Rh$_2$AsTe (P4mm) | r2SCAN+rVV10 | permittivity at 633 nm (ε1) 16 | permittivity at 633 nm (ε2) 15
Ti$_7$VN$_8$ (titanium vanadium nitride) (Fm$\bar{3}$m) | r²SCAN | permittivity at 633 nm (ε1) -11 | permittivity at 633 nm (ε2) 6.3
CaInBi intermetallic (Cmcm) | r2SCAN+rVV10 | permittivity at 633 nm (ε1) 22 | permittivity at 633 nm (ε2) 12
FeRhAl$_2$ intermetallic (I4/mmm) | r²SCAN | permittivity at 633 nm (ε1) -5.1 | permittivity at 633 nm (ε2) 22
Mg$_3$PtAl$_3$Sn$_2$ intermetallic (P$\bar{6}$2m) | r²SCAN | permittivity at 633 nm (ε1) 8.3 | permittivity at 633 nm (ε2) 42
Zr$_2$CoGa$_8$ intermetallic (P4/mmm) | r²SCAN | permittivity at 633 nm (ε1) 1.9 | permittivity at 633 nm (ε2) 23
Ca$_4$RuAg intermetallic (C2/c) | r²SCAN | permittivity at 633 nm (ε1) -8.0 | permittivity at 633 nm (ε2) 11
Mg2ZrZn (P4mm) | r²SCAN | permittivity at 633 nm (ε1) 1.9 | permittivity at 633 nm (ε2) 26
Sc$_2$OsZn intermetallic (P4/mmm) | r²SCAN | permittivity at 633 nm (ε1) 7.0 | permittivity at 633 nm (ε2) 21
A15 Mo$_3$Ge (Pm$\bar{3}$n) | r²SCAN | permittivity at 633 nm (ε1) 8.2 | permittivity at 633 nm (ε2) 32
KCuSe$_3$ (potassium copper selenide) (C2/c) | r2SCAN+rVV10 | permittivity at 633 nm (ε1) 0.24 | permittivity at 633 nm (ε2) 6.2
Ca4Ir7As6 (Im-3m) | r²SCAN | permittivity at 633 nm (ε1) 4.3 | permittivity at 633 nm (ε2) 19